With r2SCAN, we obtain for KHg2-type Al2Sr an ωp of 2.4 eV, a root mean square electron velocity on the Fermi surface of 0.59 ×10⁶ m/s, an ω_log of 20 meV, a ħω̄_2 of 24 meV, a λ⟨ω²⟩ of 84 meV² and a phonon energy ħω where cumulative λ(ω) reaches λ/2 of 23 meV.
With r2SCAN, we obtain for NiSc (Pm-3m, cubic) an ωp of 6.6 eV, a root mean square electron velocity on the Fermi surface of 0.63 ×10⁶ m/s, a sum of the spin-up and spin-down DOS at the Fermi energy of 0.65 per eV per atom, a total e–ph coupling constant of 0.27, a transport electron-phonon coupling constant of 0.32 and an energy below which phonons contribute 50% of the transport coupling constant λtr of 14 meV.
Calculations on HfGeS (P4/nmm, tetragonal) with r2SCAN yield an ωp of 3.1 eV, a root mean square electron velocity on the Fermi surface of 0.69 ×10⁶ m/s, a sum of the spin-up and spin-down DOS at the Fermi energy of 0.13 per eV per atom, a total e–ph coupling constant of 0.17, a transport electron-phonon coupling constant of 0.19 and an energy below which phonons contribute 50% of the transport coupling constant λtr of 18 meV.
Calculations on Lu3BC3 (Cmcm, orthorhombic) with r2SCAN yield an a-axis plasma energy of 2.1 eV, a plasma frequency along the b axis of 2.0 eV and an ωp (E ∥ c) of 2.1 eV.
With r2SCAN, we obtain for TiZnGaAl (Pmmm) an ωp of 5.2 eV, a root mean square electron velocity on the Fermi surface of 0.74 ×10⁶ m/s, a sum of the spin-up and spin-down DOS at the Fermi energy of 0.28 per eV per atom, a total e–ph coupling constant of 0.16, a transport electron-phonon coupling constant of 0.19 and an energy below which phonons contribute 50% of the transport coupling constant λtr of 28 meV.
With r2SCAN, we obtain for CaIr2Si2 (I4/mmm) an ωp of 4.6 eV, a root mean square electron velocity on the Fermi surface of 0.73 ×10⁶ m/s, an ω_log of 23 meV, a ħω̄_2 of 31 meV, a λ⟨ω²⟩ of 200 meV² and a phonon energy ħω where cumulative λ(ω) reaches λ/2 of 20 meV.
With PBEsol with spin–orbit coupling, we obtain for Bi3In5 (I4/mcm, tetragonal) an a-axis plasma energy of 3.1 eV and an ωp (E ∥ c) of 2.4 eV.
Calculations on Zr3S (Cmcm) with r2SCAN yield an a-axis plasma energy of 2.7 eV, a plasma frequency along the b axis of 2.7 eV and an ωp (E ∥ c) of 2.4 eV.
With PBEsol with spin–orbit coupling, we obtain for Li2IrIn (F-43m) an ωp of 5.7 eV, a root mean square electron velocity on the Fermi surface of 0.75 ×10⁶ m/s, a sum of the spin-up and spin-down DOS at the Fermi energy of 0.33 per eV per atom, a total e–ph coupling constant of 0.27, a transport electron-phonon coupling constant of 0.27 and an energy below which phonons contribute 50% of the transport coupling constant λtr of 8.3 meV.
With r2SCAN, we obtain for Au2SmSi2 (I4/mmm, tetragonal) an ωp of 5.2 eV, a root mean square electron velocity on the Fermi surface of 0.90 ×10⁶ m/s, a sum of the spin-up and spin-down DOS at the Fermi energy of 0.24 per eV per atom, a total e–ph coupling constant of 0.36, a transport electron-phonon coupling constant of 0.37 and an energy below which phonons contribute 50% of the transport coupling constant λtr of 10 meV.
Calculations on Pt2DySi (Pnma, orthorhombic) with r2SCAN yield an a-axis plasma energy of 2.3 eV, a plasma frequency along the b axis of 3.1 eV and an ωp (E ∥ c) of 3.0 eV.
With r2SCAN, we obtain for Mo2C (Pnnm, orthorhombic) an a-axis plasma energy of 7.1 eV, a plasma frequency along the b axis of 5.4 eV and an ωp (E ∥ c) of 5.6 eV.
With PBEsol with spin–orbit coupling, we obtain for BiY2Sb (R-3m, rhombohedral) an a-axis plasma energy of 2.7 eV and an ωp (E ∥ c) of 2.7 eV.
Calculations on Ga2Nb3 (P4/mbm, tetragonal) with r2SCAN yield an ωp of 3.7 eV, a root mean square electron velocity on the Fermi surface of 0.49 ×10⁶ m/s, an ω_log of 19 meV, a ħω̄_2 of 22 meV, a λ⟨ω²⟩ of 110 meV² and a phonon energy ħω where cumulative λ(ω) reaches λ/2 of 19 meV.
With r2SCAN, we obtain for Sn5Y2 (Pmmn, orthorhombic) an ωp of 4.6 eV, a root mean square electron velocity on the Fermi surface of 0.72 ×10⁶ m/s, a sum of the spin-up and spin-down DOS at the Fermi energy of 0.40 per eV per atom, a total e–ph coupling constant of 0.43, a transport electron-phonon coupling constant of 0.46 and an energy below which phonons contribute 50% of the transport coupling constant λtr of 13 meV.
With PBEsol with spin–orbit coupling, we obtain for Ru3Ta (Pm-3m, cubic) an ωp of 7.7 eV, a root mean square electron velocity on the Fermi surface of 0.57 ×10⁶ m/s, a sum of the spin-up and spin-down DOS at the Fermi energy of 1.02 per eV per atom, a total e–ph coupling constant of 0.72, a transport electron-phonon coupling constant of 0.70 and an energy below which phonons contribute 50% of the transport coupling constant λtr of 17 meV.
Calculations on V5SiB2 (I4/mcm, tetragonal) with r2SCAN yield an ωp of 3.1 eV, a root mean square electron velocity on the Fermi surface of 0.31 ×10⁶ m/s, a sum of the spin-up and spin-down DOS at the Fermi energy of 0.41 per eV per atom, a total e–ph coupling constant of 0.21, a transport electron-phonon coupling constant of 0.22 and an energy below which phonons contribute 50% of the transport coupling constant λtr of 34 meV.
With PBEsol, we obtain for Al8Fe4U (I4/mmm, tetragonal) a ħω_p (majority spin) of 1.2 eV, a density of states at the Fermi energy in the majority spin channel of 0.66 per eV per atom, a λep for majority-spin carriers of 0.24, a λtr (majority spin) of 0.25, a spin-resolved plasma frequency (minority channel) of 1.8 eV and a minority-spin density of states at the Fermi level of 0.25 per eV per atom.
With r2SCAN, we obtain for AlSr2Si3 (Imm2, orthorhombic) an ωp of 3.9 eV, a root mean square electron velocity on the Fermi surface of 0.63 ×10⁶ m/s, an ω_log of 18 meV, a ħω̄_2 of 24 meV, a λ⟨ω²⟩ of 280 meV² and a phonon energy ħω where cumulative λ(ω) reaches λ/2 of 19 meV.
Calculations on Mg12Nd (I4/mmm, tetragonal) with r2SCAN yield an ωp of 4.3 eV, a root mean square electron velocity on the Fermi surface of 0.71 ×10⁶ m/s, a sum of the spin-up and spin-down DOS at the Fermi energy of 0.34 per eV per atom, a total e–ph coupling constant of 0.21, a transport electron-phonon coupling constant of 0.21 and an energy below which phonons contribute 50% of the transport coupling constant λtr of 16 meV.
Calculations on LaRuSi2 (P21/m) with r2SCAN yield an ωp of 3.5 eV, a root mean square electron velocity on the Fermi surface of 0.42 ×10⁶ m/s, an ω_log of 18 meV, a ħω̄_2 of 25 meV, a λ⟨ω²⟩ of 330 meV² and a phonon energy ħω where cumulative λ(ω) reaches λ/2 of 17 meV.
With r2SCAN, we obtain for CuYSb2 (P4/nmm, tetragonal) an ωp of 5.1 eV, a root mean square electron velocity on the Fermi surface of 0.85 ×10⁶ m/s, a sum of the spin-up and spin-down DOS at the Fermi energy of 0.32 per eV per atom, a total e–ph coupling constant of 0.43, a transport electron-phonon coupling constant of 0.49 and an energy below which phonons contribute 50% of the transport coupling constant λtr of 14 meV.
With r2SCAN, we obtain for Al2Ni4Y2La (C2/m, monoclinic) an ωp of 3.1 eV, a root mean square electron velocity on the Fermi surface of 0.31 ×10⁶ m/s, a sum of the spin-up and spin-down DOS at the Fermi energy of 0.70 per eV per atom, a total e–ph coupling constant of 0.41, a transport electron-phonon coupling constant of 0.43 and an energy below which phonons contribute 50% of the transport coupling constant λtr of 15 meV.
With PBEsol with spin–orbit coupling, we obtain for BaSc2Sb2O (P4/mmm) an a-axis plasma energy of 1.7 eV and an ωp (E ∥ c) of 2.9 eV.
With PBEsol with spin–orbit coupling, we obtain for NbSnS2 (P6_3/mmc, hexagonal) an a-axis plasma energy of 4.8 eV and an ωp (E ∥ c) of 2.1 eV.
With r2SCAN, we obtain for Cu8Rh (I4/mmm, tetragonal) an a-axis plasma energy of 6.0 eV and an ωp (E ∥ c) of 5.7 eV.
With r2SCAN, we obtain for InZn2Rh4Hf (P4/mmm, tetragonal) an a-axis plasma energy of 3.6 eV and an ωp (E ∥ c) of 3.8 eV.
Calculations on InMgDy (P-62m, hexagonal) with r2SCAN yield an ωp of 1.8 eV, a root mean square electron velocity on the Fermi surface of 0.49 ×10⁶ m/s, an ω_log of 12 meV, a ħω̄_2 of 14 meV, a λ⟨ω²⟩ of 19 meV² and a phonon energy ħω where cumulative λ(ω) reaches λ/2 of 12 meV.
Calculations on L12 Ni3Fe with PBEsol yield a ħω_p (majority spin) of 5.4 eV, a density of states at the Fermi energy in the majority spin channel of 0.16 per eV per atom, a λep for majority-spin carriers of 0.064, a λtr (majority spin) of 0.062, a spin-resolved plasma frequency (minority channel) of 2.5 eV and a minority-spin density of states at the Fermi level of 0.66 per eV per atom.
With r2SCAN, we obtain for TlHf2C MAX phase an ωp of 4.2 eV, a root mean square electron velocity on the Fermi surface of 0.74 ×10⁶ m/s, an ω_log of 18 meV, a ħω̄_2 of 32 meV, a λ⟨ω²⟩ of 170 meV² and a phonon energy ħω where cumulative λ(ω) reaches λ/2 of 16 meV.
Calculations on ε-Ag3Sn (Pmmn) with r2SCAN yield an ωp of 6.6 eV, a root mean square electron velocity on the Fermi surface of 1.11 ×10⁶ m/s, a sum of the spin-up and spin-down DOS at the Fermi energy of 0.26 per eV per atom, a total e–ph coupling constant of 0.35, a transport electron-phonon coupling constant of 0.35 and an energy below which phonons contribute 50% of the transport coupling constant λtr of 9.0 meV.
With r2SCAN, we obtain for SnHgCa (P6_3mc, hexagonal) an a-axis plasma energy of 1.8 eV and an ωp (E ∥ c) of 1.1 eV.